Calculated properties

Calculations on a Cd substitutional on Sb (site 1 of 2) in a sheet of GeSb<sub>2</sub>Te<sub>4</sub> (GST124) (1 in every 8 substituted) with PBEsol yield a highest spin magnetic moment among all atomic sites of 0.062 μB. Calculations on a Si substitutional on As in Ga<sub>3</sub>As<sub>2</sub>P (I-4m2) (1 in every 10 substituted) with r2SCAN yield a computed max. energy gap near E<sub>F</sub> of 1.393 eV and a computed energy gap between occupied and unoccupied states of 0.000 eV.